Computed values

formula; space group; theory; calculated band-gap energy [eV]
monoclinic ordered Sr0.5Ca0.5P2; C2, #5; HSE06; 0.00